Computed values

compound; case; method; remark; result
aqueous cleavage of the Sc-N bond of ScCl₂(H₂O)-NHSc(OH)₂(H₂O) (a cluster model of ScN) by H₂O₂ (keeping its O-O bond); pathway with the entering group first bound to the metal, at 1 M etchant with 3 more explicit waters; ωB97M-V/C-PCM//B3LYP-D4; "this method missed its lab check; in ωB97M-V/SMD it lies below a neighboring minimum, so is no barrier from that side; includes the metal's uptake of water; the metal may hold too few waters; forms with a further bridge, which can be much lower, were left out"; Gibbs free energy change from the isolated reactants to the second transition state (hydrogen transfer) at 25 °C -140.9 kJ/mol
the aqueous cleavage of the Si-O bond of Si(OSiH3)3-OH (a cluster model of SiO2) by water (helped by NH4⁺); 3 further explicit waters, etchant at 1 mol/L, associative path; PBE0-D3(BJ)/SMD//B3LYP-D4; "this method missed its lab check; in ωB97M-V/SMD it lies below a neighboring minimum, so is no barrier from that side"; ΔG(TS2, Si–O cleavage + H transfer) vs. separated reactants at 25 °C 80.0 kJ/mol
reaction of Si(OH)₂F–OSiH₃ (model compound for SiO₂) with H₃PO₄ and the H₃O⁺ ion that cleaves the Si–O linkage in water; 3 extra explicit H2O, [preassociated etchant] = 1 M, associative mechanism; r2SCAN-D4/SMD//B3LYP-D4; "this method missed its lab check; in ωB97M-V/SMD it lies below a neighboring minimum, so is no barrier from that side"; "G_rel of the 2nd TS (2 H transfers, T = 25 °C, zero at isolated reactants) 55.7 kJ/mol; Gibbs free energy change from the isolated reactants to transition state 3 (silicon–oxygen bond scission) at 25 °C 66.4 kJ/mol"
Si-Si bond rupture of SiHF-Si under attack by F⁻ (with NH₄⁺) in aqueous solution, on an edge of a ten-atom cage of silicon with H caps, as on a (100) face (cluster model); 3 extra explicit H2O, [preassociated etchant] = 1 M, associative mechanism; LC-ωPBE-D3(BJ)/SMD//B3LYP-D4; "this method missed its lab check; no saddle was found, so a constrained structure stands in for it; in ωB97M-V/SMD it lies below a neighboring minimum, so is no barrier from that side"; free energy of the second transition state (Si–Si bond breaking) with respect to the isolated reactants at 25 °C 71.0 kJ/mol
aqueous-phase reaction Si(OH)₃-Si(SiH₃)(GeH₃)₂ + OH⁻ (Si–Si cleavage, SiGe cluster model); 1 M etchant, 3 more waters treated explicitly, associative channel; r2SCAN-D4/SMD//B3LYP-D4; "this method missed its lab check; in ωB97M-V/SMD it lies below a neighboring minimum, so is no barrier from that side"; free energy of the second transition state (Si–Si bond breaking) with respect to the isolated reactants at 25 °C 4.8 kJ/mol
Si-Cl bond scission by HF in the halogen-etched Si model cluster Si(SiH₃)₃-Cl in water; 1 M etchant, 3 more waters treated explicitly, associative channel; ωB97M-V/C-PCM//B3LYP-D4; "this method missed its lab check; no saddle was found, so a constrained structure stands in for it"; G_rel(TS2) at 25 °C (Si–Cl bond rupture, isolated reactants = 0) 21.9 kJ/mol
the aqueous cleavage of the Zr-O bond of Zr(OH)3-OZr(OH)3 (a cluster model of ZrO2) by two HF; 3 further explicit waters, etchant at 1 mol/L, its parts already together, a path on which the metal first binds the new group; PBE0-D3(BJ)/SMD//B3LYP-D4; "this method missed its lab check; the vibrations don't confirm a saddle; includes the metal's uptake of water; the metal may hold too few waters; forms with a further bridge, which can be much lower, were left out"; Gibbs free energy change from the isolated reactants to the second transition state (hydrogen transfer) at 25 °C -80.4 kJ/mol
aqueous cleavage of the Si-Ge bond of SiH-Ge at a corner of a ten-atom cage cut from silicon and capped with H, as on a (111) face, with Si elsewhere (a cluster model of SiGe) by F⁻; 1 M etchant, 3 more waters treated explicitly, associative channel; r2SCAN-D4/SMD//B3LYP-D4; "this method missed its lab check; no saddle was found, so a constrained structure stands in for it"; "G_rel(TS2) at 25 °C (Si–Ge bond rupture, isolated reactants = 0) 84.7 kJ/mol; Gibbs free energy of TS3 (Si-O bond formation) relative to the separated reactants at 25 °C 86.6 kJ/mol"
the aqueous cleavage of the Si-Br bond of SiH3-Br by HF; 3 further explicit waters, etchant at 1 mol/L, associative path; r2SCAN-D4/SMD//B3LYP-D4; "this method missed its lab check; no saddle was found, so a constrained structure stands in for it"; G_rel(TS2) at 25 °C (Si–Br bond rupture, isolated reactants = 0) -4.6 kJ/mol
aqueous cleavage of the Sn-O bond of Sn(CH3)(OH)2-OSn(OH)2CH3 (a cluster model of a tin-oxo resist) by oxalic acid; pathway with the entering group first bound to the metal, at 1 M etchant with 3 more explicit waters; r2SCAN-D4/SMD//B3LYP-D4; "this method missed its lab check; the vibrations don't confirm a saddle; includes the metal's uptake of water; the metal may hold too few waters; forms with a further bridge, which can be much lower, were left out"; G(TS2) − ΣG(isolated reactants) for the Sn–O bond-forming step at 25 °C -52.1 kJ/mol
Si-Br bond scission by HF in the halogen-etched Si model cluster Si(SiH₃)₃-Br in water; 1 M etchant, 4 more waters treated explicitly, associative channel; LC-ωPBE-D3(BJ)/SMD//B3LYP-D4; "this method missed its lab check; no saddle was found, so a constrained structure stands in for it"; G_rel(TS2) at 25 °C (Si–Br bond rupture, isolated reactants = 0) 3.4 kJ/mol
wet-chemical oxidation of the Ge-Ge bond in the germanium model cluster GeH(GeH₃)(OH)-GeH₃ by aqueous peracetic acid containing HF; stepwise oxidation mechanism, with 3 additional explicit waters, etchant as a preformed complex at 1 M; ωB97M-V/C-PCM//B3LYP-D4; "this method missed its lab check; probably too high, as this functional overestimates saddles with a long O-O bond"; ΔG(TS2) vs. separated reactants, 2 Ge–O bonds forming, Ge–Ge breaking, O–O breaking, T = 25 °C 120.0 kJ/mol